Calculated properties

OH/H-terminated Si(100)-(2×1) (one of each per dimer, all OH on the same side of the dimer row), band of the N-C stretch of CH3 bonded to N (mixed with the N-C stretch of CH2 bonded to C and N; C-C stretch of CH3 bonded to C; the higher in wavenumber of 2 such; one mode per cell) at the reacting site after the step O-H* + Hf(NEtMe)4 → O-Hf(NEtMe)3* + HNEtMe, lateral cell size 1.2 nm²
functional: GGA-PBEsol
remark: the product may have lower forms
⟨d⟩ of the stretching bonds: 1.451 angstrom

low-cristobalite SiO2(101) (single-silanol coverage: 4.9 nm⁻²), band of the O-H stretch of weakly hydrogen-bonded OH bonded to Hf and Si (mixed with the O-H stretch of hydrogen-bonded OH bonded to Si; one mode per cell) at the reacting site after the step O-HfCl3* + glycol → O-HfCl2(OCH2CH2OH)* + HCl (earlier: HfCl4 binds at O-H and loses Cl as HCl), lateral cell size 1.6 nm²
functional: rev-vdW-DF2
remark: the product may have lower forms
⟨d⟩ of the stretching bonds: 0.981 angstrom